Computed values

Task: estimate the r²SCAN on HSE06 geometries result for a nearest-neighbor $\mathrm{Ni_{i}}$–$\mathrm{Sn_{Si}}$ pair in diamond cubic elemental silicon [#227] (charge +1, spin 1/2, about Cs symmetry, nucleus: Si with 3 Si at 2.34 to 2.36 Å, 1 Ni at 2.38 Å and 1 Sn at 2.66 Å, 2.38 Å from the atom with the most spin, mean of 2 alike) (remark: sensitive to the k-mesh).
Answer: net spin on the atom (in its Voronoi cell) 0.030 electrons

Q: What does RPBE//r²SCAN+rVV10 give for the reaction Zn* + 2 F* + Hhfac(g) → Zn vacancy + ZnF(hfac)(g) + HF(g) at a top Zn atom (originally bonded to 5 F) on (101) ZnF$_2$ surface (1.32 nm² cell) (remark: r2SCAN+rVV10 missed its lab check on which materials etch)?
A: The overall reaction energy per atom removed is 1.82 eV.

Task: estimate the r2SCAN result for a nearest-neighbor $\mathrm{Hf_{Si}}$–$\mathrm{C_{Si}}$ pair in beta-trisilicon tetranitride [#176] (in its lowest form at each charge) (remark: not checked against measurements).
Answer: lowest principal value of the elastic dipole (positive if it expands the crystal) (charge 0) -1.8 eV, middle principal value of the elastic dipole (positive if it expands the crystal) (charge 0) 0.4 eV and highest principal value of the elastic dipole (positive if it expands the crystal) (charge 0) 24.3 eV

Q: What does one-shot HSE06 on r²SCAN+rVV10 orbitals and geometries give for a substrate-free HfO$_2$ film 5 cation layers thick, cut parallel to the (101) plane of the tetragonal P42/nmc crystal (indexed on a 3.6 × 3.6 × 5.2 Å cell, with 2 × (O replaced by NH) on each face per 45 Å² cell) (remark: not checked against measurements; the bare film is only metastable; it may have no barrier to the lower form; only metastable)?
A: The energy change from the bare film (per O replaced by NH, taking up NH3 and giving off H2O, negative if favorable) is 0.901 eV.

Task: estimate the DD-PBE0 on HSE06 geometries result for Hf on Al's site next to Hf on Al's site in wurtzite AlN [P63mc] (charge 0, spin 1, about Cs symmetry, nucleus: Al with 4 N at 1.88 to 1.91 Å, 3.04 Å from the atom with the most spin) (remark: the ground state is unsure).
Answer: quadrupole coupling eQVzz/h of ²⁷Al 2.96 MHz and net spin on the atom (in its Voronoi cell) 0.086 electrons

Q: What does r2SCAN give for Cu-site Ge at the symmetric tilt grain boundary with (112) boundary plane and [1$\bar{1}$0] tilt axis in θ-CuAl$_2$ (one solute atom per 0.83 nm²) (remark: not checked against measurements)?
A: The segregation energy from a substitutional site in bulk CuAl2 (negative if bound) (most stable site) is -0.05 eV.

Q: What does r²SCAN+rVV10 give for the ligand transfer F* + SiHCl(CH3)2 → H* + SiFCl(CH3)2, which hands H to a top In atom (originally bonded to 3 O and 3 F) on fluorinated (111)-oriented slab of bixbyite In$_2$O$_3$ with 3.4 × 10¹⁴ fluorine atoms per cm² (1.78 nm² cell) (remark: not checked against measurements; the reagent may bind far more strongly at the surface's O)?
A: The adsorption energy before reaction (negative if bound) is -0.53 eV.

Task: estimate the HISS result for the $\mathrm{As_{B}}$ defect in cubic boron monoarsenide (net spin 1 μB at charge +1 and 0 μB at charge 0) (remark: from an extrapolated curve; such barriers missed their lab check, and real ones can be far lower).
Answer: classical capture barrier from the configuration-coordinate curves (electron capture at charge +1) 1.56 eV

Q: What does PBEsol give for indium monoarsenide (InAs) [#216] (under a constant hydrostatic pressure of 8 GPa, in shear on (111) along [11-2], other stresses relaxed, stress and strain counted from the hydrostatic state)?
A: The true shear stress (at 21% shear strain) is 1.90 GPa and the true shear stress (at 24.5% shear strain) is 1.86 GPa.

Q: What does harmonic transition-state theory on rev-vdW-DF2 give for the elementary step Ir(CH$_2$CHCH$_2$)(CO)$_3$* → Ir(CH$_2$CCH$_2$)(CO)$_3$* + H* on O-covered Ir(111) with 7.4 preadsorbed O atoms per nm² (1.61 nm² cell) (remark: this method missed its lab check on clean surfaces' barriers; the barrier may be far too high, as the path may not begin at the reactant's lowest pose; may be too fast, as any rise to the separated fragments isn't counted)?
A: The log10 of the reaction probability per collision from the gas (300 °C, if the layer doesn't block it) is 0.0.

Q: What does rev-vdW-DF2 give for an ordered monolayer of the phosphonic acid C11H23O3P (R-PO(OH)2 → RPO3H* + ½ H2, R = undec-10-enyl) on bare RuAl(110) (3.19 molecules per nm², 2 per cell) (remark: this kind of calculation missed its lab check; r2SCAN+rVV10's magnetism here may be an artefact; such changes were mostly too negative)?
A: The change in work function on coating is -1.24 eV.

Task: estimate the HSE06 on r²SCAN geometries result for an O atom (bonded to 4 In; 3.06 Å from the defect) at an O vacancy holding one H (charge +1; as H on metal; the missing O was bonded to 1 In, 2 Ga and 1 Zn; nearest metals Ga at 1.8 Å, Zn at 2.2 Å, In at 2.4 Å, Ga at 3.1 Å and Zn at 3.5 Å) in amorphous phase of In-Ga-Zn-O with 2:3:1 cation stoichiometry (remark: such values missed their lab check; a learned potential made the glass; includes a lasting rearrangement of the glass).
Answer: quadrupole coupling C_Q of ¹⁷O 1.17 MHz

Task: estimate the PBEsol on r²SCAN geometries result for an Nb atom dissolved interstitially in amorphous InGaZnO$_4$ (charge +5, Fermi level at mid-gap, mean over cells' lowest sites) (remark: not checked against measurements; a learned potential made the glass).
Answer: solution energy (against bulk Nb) -6.72 eV and solution energy (against a free Nb atom) -14.42 eV

Q: What does HSE06 give for an O vacancy decorated with SH near the interface of amorphous HfO$_2$ on amorphous In$_2$O$_3$ (0.6 Å into the amorphous In2O3 from interface 1) (remark: one site in one model; a metastable level; the glass itself may hold the carrier; the passivant doesn't stay bonded at the defect; includes a wider rearrangement of the stack; its depth differs with its charge; this method missed its lab check)?
A: The transition level above valence band of amorphous In2O3 (+4/+3) is 0.55 eV.

Q: What does PBEsol on r²SCAN geometries give for the $\mathrm{Pd_{Hf}}$ defect in hafnium(IV) carbide (HfC) [#225] (remark: not checked against measurements)?
A: The solution energy (against bulk Pd and bulk Hf) is 5.43 eV.

Task: estimate the ωB97M-V/SMD//B3LYP-D4 result for the first intermediate in the aqueous cleavage of the Si-O bond of SiF-O at a corner of the cage Si4O6, whose other corners bear H (a cluster model of SiO2) by water (helped by H3PO4) (3 further explicit waters, etchant at 1 mol/L, associative path; at this point: adduct).
Answer: Si-O Wiberg bond order (bond to the leaving group) 0.62, intrinsic atomic orbital charge on the central Si 1.93 e and intrinsic atomic orbital charge on the leaving O -1.01 e

Q: What does spin-polarized r²SCAN+rVV10 on geometries relaxed without spin give for a shorted capacitor of wurtzite Al0.67Sc0.33N (0001) between Pt(111) electrodes (8 cation planes thick, ordered alloy with zigzag chains of the rarer cation, fcc Pt strained to fit the film, single domain, with In in place of all the outermost cations at its top interface) (remark: not checked against measurements; an interface reacted)?
A: The energy difference between the polarities (polarized up minus down) is -1.67 J/m².

Q: What does HSE06 on r²SCAN+rVV10 geometries give for layered hexagonal (held flat) AlN with Fe on 4.17% of the cation sites (stress-free, one quasi-random Al46Fe2N48 cell) (remark: this method missed its lab check)?
A: The theoretical band gap (counting any defect levels) is 2.70 eV.

Task: estimate the HSE06 result for a nearest-neighbor $\mathrm{F_{N}}$–$\mathrm{B_{Ga}}$ pair in wurtzite gallium mononitride (charge +1, spin 1/2, about C1 symmetry, nucleus: B with 3 N at 1.53 Å, part of the defect, 3.71 Å from the atom with the most spin) (remark: this charge is never the stable one).
Answer: quadrupole coupling eQVzz/h of ¹¹B 3.71 MHz, field-gradient asymmetry η 0.02 and net spin on the atom (in its Voronoi cell) 0.004 electrons

Task: estimate the RPBE + harmonic transition-state theory on rescaled rev-vdW-DF2 geometries and vibrations result for near-surface diffusion of atomic N into the Mo(111) slab (the most weakly bound atom of an adsorbed layer of 5.8 N atoms/nm² (3 per cell), with the others left on the surface, from its most stable site up to 2.15 Å deep to that 2.15 to 4.3 Å deep) (remark: not checked against measurements).
Answer: log10 of the rate constant in s⁻¹ (200 °C) -2.9, log10 of the rate constant in s⁻¹ (300 °C) -0.1 and log10 of the rate constant in s⁻¹ (400 °C) 1.8

Task: estimate the RPBE result for migration of the $\mathrm{Ga_{Ni}}$–$\mathrm{V_{Ni}}$ pair in nickel (Ni) [#225] (path: the lowest for long-range travel) (remark: this method missed its lab check).
Answer: migration barrier at a hydrostatic volume change of -1.5% 1.171 eV, migration barrier at a hydrostatic volume change of +1.5% 1.107 eV, migration barrier at -2% biaxial strain in the (111) plane in the most favourable orientation 1.181 eV, migration barrier at +2% biaxial strain in the (111) plane in the most favourable orientation 1.065 eV, migration barrier at -1% strain under uniaxial stress along [100] in the most favourable orientation 1.105 eV and migration barrier at +1% strain under uniaxial stress along [100] in the most favourable orientation 1.069 eV

Task: estimate the r²SCAN on r²SCAN+rVV10 geometries result for a surface Si atom (bonded to O and 2 C, and to O of the adsorbate; 1.5 Å below the adsorbate-free surface's top heavy atom) beside reacted acetone (turned into C4H9O (with CH3 from the slab, on Si)) on amorphous SiO$_2$ bearing 2.1 trimethylsiloxy (OSiMe3) groups and 2.1 OH per nm² (coverage 0.69 per nm²) (remark: one small patch, and a learned potential made the glass; the surface is metastable, as it has a lower form; other products may be lower).
Answer: Bader charge of Si (ground state) 3.01 e and Bader charge of Si (with the core hole, counting its charge) 2.63 e

Task: estimate the r2SCAN result for an O atom (bonded to 2 Ga and 1 Zn; 3.62 Å from the defect) at an O vacancy holding two H (charge +2; as one H on metal and a hydroxyl; the missing O was bonded to 2 Ga and 1 Zn; nearest metals Zn at 1.7 Å, Ga at 1.8 Å, Ga at 3.1 Å, Ga at 3.3 Å and Ga at 3.3 Å) in a-Ga-Zn-O (cation ratio Ga:Zn = 2:1) (remark: not checked against measurements; a learned potential made the glass; includes a lasting rearrangement of the glass; without the cell's charged background, about 0.2 eV higher per unit of positive charge; with the core hole its sign may differ).
Answer: initial-state O 1s binding-energy shift (relative to its element's mean in the defect-free film) 0.15 eV and initial-state O 1s binding-energy shift (relative to the same atom without the defect) 0.08 eV

Task: estimate the HSE06-D3(BJ)//r²SCAN+rVV10 result for the reaction O-H* + Si2Cl6 → O-Si(SiCl3)Cl2* + HCl (first ligand exchange; SiCl3 = trichlorosilyl) on ($\bar{1}$11) surface of monoclinic ZrO$_2$, hydroxylated with 2.3 terminal and 2.3 bridging OH plus 2.3 H$_2$O per nm² (1.33 nm² cell) (remark: other bonds change too).
Answer: theoretical gap of the thin slab with its surface states (after the step, with any gaseous product gone) 5.55 eV, highest occupied level of the slab (after the step, with any gaseous product gone, relative to vacuum) -7.58 eV and lowest unoccupied level of the slab (after the step, with any gaseous product gone, relative to vacuum) -2.03 eV

Q: What does rev-vdW-DF2//r²SCAN+rVV10 give for the reaction HfI3* + F* + SiI4(g) → HfI4* + SiFI3(g) at a top Hf atom (originally bonded to 6 F) on amorphous HfOF2 (1.39 nm² cell) (remark: not checked against measurements; a state may be metastable; one site of one small amorphous model)?
A: The reaction energy of the ligand's uptake is 0.37 eV.

Q: What does r2SCAN give for cobalt monoaluminide (CoAl) [#221] (in tension along [110], other stresses relaxed) (remark: run without spin, though a magnetic state lies lower at the highest stress; past the first instability in r2SCAN)?
A: The true tensile stress (at 12.5% tensile strain) is 32.0 GPa, the true tensile stress (at 15% tensile strain) is 35.2 GPa, the true tensile stress (at 17.5% tensile strain) is 37.6 GPa, the true tensile stress (at 20% tensile strain) is 39.2 GPa, the true tensile stress (at 22.5% tensile strain) is 40.0 GPa and the true tensile stress (at 25% tensile strain) is 40.3 GPa.

Q: What does HSE06 ΔSCF give for a Ga atom (bonded to 3 O at 1.85 to 1.97 Å and 1 Zn at 2.48 Å; 1.4 Å from the defect's centre; 1.1 Å into the amorphous In3GaZn2O8 from the interface) at an O vacancy (charge 0; 0.5 Å into the amorphous In3GaZn2O8 from the interface) in a stack of non-crystalline HfO$_2$ layer over a non-crystalline In$_3$GaZn$_2$O$_8$ underlayer (remark: atoms' shifts narrowly missed their lab check; one small model of the interface)?
A: The core-level Ga 2p binding-energy shift (relative to the same atom without the defect) is -0.29 eV.

Q: What does HISS give for the Cl_O defect in a-In-Ga-Zn-O with a cation ratio of In:Ga:Zn = 5:1:6 (at an O site originally bonded to Zn at 1.91 Å, Zn at 1.93 Å, Zn at 1.94 Å, Zn at 1.98 Å) (remark: a learned potential made the glass; not checked against measurements; one site in one model)?
A: The Fermi level, counted upwards from the conduction band minimum, at which the ion takes two electrons and parts into a neutral O vacancy and a distant ion (charge +1) is 0.17 eV.

Q: What does HISS give for intact Si–O bond near the amorphous La$_2$O$_3$/amorphous SiO$_2$ interface (2.7 Å into the amorphous SiO2 from interface 1, total charge 0, reaction: Si-O + NH3 → Si-NH2 + H-O) (remark: one path at one site in one model; not checked against measurements)?
A: The energy of the initial state relative to the neutral site alone and NH3 in the gas is -0.38 eV, the energy of the transition state relative to the neutral site alone and NH3 in the gas is 2.42 eV and the energy of the final state relative to the neutral site alone and NH3 in the gas is -0.47 eV.

Q: What does HSE06 + transition-state theory with a kT/h prefactor give for an O vacancy near the interface of SiO2 on Si0.75Ge0.25(110) strained to Si (0.1 Å into the Si0.75Ge0.25 from interface 1, total charge 0, reaction: Si-Si + H2 → Si-H + H-Si) (remark: one path at one site in one model; not checked against measurements)?
A: The log10 of the zero-point-corrected forward rate per second (at 125 °C) is -15.7, the log10 of the zero-point-corrected forward rate per second (at 400 °C) is -3.8, the log10 of the zero-point-corrected reverse rate per second (at 125 °C) is -18.0 and the log10 of the zero-point-corrected reverse rate per second (at 400 °C) is -5.1.

Q: What does RPBE//r²SCAN+rVV10 give for the reaction WCl5 → WCl4* + Cl* (dissociative adsorption) on uncovered Pd(111) surface (1.05 nm² cell) (remark: r2SCAN+rVV10 missed its lab check on barriers; its electronic state is in doubt)?
A: The activation barrier (from the adsorbed state) is 0.16 eV, the transition-state energy (relative to the separated reactants) is -0.53 eV and the reverse barrier is 0.05 eV.

Task: estimate the LAK on r²SCAN geometries result for an O atom (bonded to 2 In and 1 Ga at 1.84 to 2.27 Å) in amorphous In-Ga oxide (In:Ga = 1:2) (defect-free, quenched sample 7) (remark: such values missed their lab check; a learned potential made the glass).
Answer: quadrupole coupling C_Q of ¹⁷O 4.57 MHz